Computed values

Compound, Symmetry, Case, Functional, Remark, Result
AlFe3H, "Pm-3m, cubic", spins ferromagnetic, PW91, -, DOS within ~0.4 eV of EF 0.740 states/eV per atom; spin polarization P close to the Fermi level -63.26 %; largest on-site spin moment 2.086 μB
Al12MoTaTi2, "P4/mmm, tetragonal", -, r²SCAN, -, DOS within ~0.4 eV of EF 0.285 states/eV per atom
WTa3O8, Cmmm, "+3% biaxial strain in the (001) plane, other dimensions held", PBE, -, DOS within ~0.4 eV of EF 0.447 states/eV per atom; strain energy Es 37.57 meV atom⁻¹; mean in-plane stress σ∥ (positive = tensile) 16.23 GPa
Sn4GeSi7, "Cm, monoclinic", "+2% uniaxial strain along [010], other dimensions held", r²SCAN+rVV10, -, DOS within ~0.4 eV of EF 0.089 states/eV per atom
InRu6La2Si3, "Pmm2, orthorhombic", -, RPBE, -, DOS within ~0.4 eV of EF 0.813 states/eV per atom
HfZrNbN3, P3m1, -, optB86b-vdW, -, DOS within ~0.4 eV of EF 0.354 states/eV per atom
Ni8GeSi7, Pm, "+2% biaxial strain in the (100) plane, other dimensions held", PBEsol, -, DOS within ~0.4 eV of EF 0.284 states/eV per atom; strain energy Es 12.20 meV atom⁻¹; mean in-plane stress σ∥ (positive = tensile) 7.776 GPa
Ta3AlC2, P63/mmc, "+2% biaxial strain in the (0001) plane, other dimensions held", WC, -, DOS within ~0.4 eV of EF 0.262 states/eV per atom
ordered VS0.5Se1.5, "P-3m1, trigonal", -, PBE, -, DOS within ~0.4 eV of EF 0.415 states/eV per atom; spin polarization P close to the Fermi level -18.00 %; largest on-site spin moment 1.210 μB
ZrIr6Ge3Si3, P-6m2, -, PBE, -, DOS within ~0.4 eV of EF 0.279 states/eV per atom
LuLaRu6Sn4, P6/mmm, at 3 GPa, LDA, doubtful, DOS within ~0.4 eV of EF 1.093 states/eV per atom
NbHfCN, "P2/m, monoclinic", -, PBEsol, -, DOS within ~0.4 eV of EF 0.321 states/eV per atom; total energy with respect to the R3m-ordered phase 3.262 meV atom⁻¹